Computed values

With r2SCAN+U, we obtain for Co1 F2 [Pnma] a NN Co–F separation of 2.02 Å.
Calculations on ordered Sr₀.₂₅Ca₀.₇₅Mg₂ [R3m] with r²SCAN yield a nearest-neighbour Mg–Mg distance of 3.11 Å, a NN Ca–Mg separation of 3.62 Å and a NN Sr–Mg separation of 3.68 Å.
With r²SCAN, we obtain for B2 Co1 Fe5 Sc2 [P4/mbm] a NN Fe–B separation of 2.16 Å, a NN Fe–Co separation of 2.46 Å and a NN Sc–B separation of 2.53 Å.
With r²SCAN, we obtain for Al3 Ni1 Si2 Ti3 [P6̄2m] a NN Ni–Al separation of 2.40 Å, a NN Al–Si separation of 2.49 Å and a NN Ti–Ni separation of 2.62 Å.
With r2SCAN+rVV10, we obtain for Ba6IrP [P-31m] a NN Ba–Ir separation of 3.03 Å and a NN Ba–P separation of 3.13 Å.
Calculations on C1 Hf2 N1 [P4/mmm] with r²SCAN yield a NN Hf–C separation of 2.29 Å and a NN Hf–N separation of 2.29 Å.
With r²SCAN, we obtain for Ca1 K2 O4 Rh1 [P2/m] a NN Rh–O separation of 2.03 Å, a NN Ca–O separation of 2.29 Å and a NN K–O separation of 2.60 Å.
Calculations on Cl6 Ga1 Hg1 Pa1 [P3̄1c] with r2SCAN+rVV10 yield a NN Pa–Cl separation of 2.56 Å, a NN Ga–Cl separation of 2.96 Å and a NN Hg–Cl separation of 3.35 Å.